Computed values

| Crystal | System | Method | Remark | Result |
|---|---|---|---|---|
| a-SiO2 with an areal fluorine density of 4.1×10¹⁴ cm⁻² | ligand transfer F* + Al(CH3)3 → CH3* + AlF(CH3)2, which hands CH3 to a top Si atom (originally bonded to 3 O and 1 F), 1.45 nm² surface cell | r²SCAN+rVV10 | one patch of a glass that a learned potential made | zero-point correction to the activation barrier (from the adsorbed state) 0.04 eV; zero-point correction to the transition-state energy (relative to the separated reactants) 0.08 eV; zero-point correction to the adsorption energy before reaction 0.04 eV; zero-point correction to the reaction energy (from the separated reactants to the separated products) 0.04 eV |
| otherwise H-covered Si(001)-2×1 | reaction SiHCl3(g) → SiHCl2* + Cl* (dissociative adsorption) at neighbouring atoms of two dimers in one row (bare Si and bare Si), 2.36 nm² cell | r²SCAN+rVV10 | - | zero-point correction to the activation barrier (from the adsorbed state) -0.02 eV; zero-point correction to the transition-state energy (relative to the separated reactants) -0.02 eV; zero-point correction to the adsorption energy before reaction 0.01 eV; zero-point correction to the reaction energy (from the separated reactants to the product) 0.03 eV |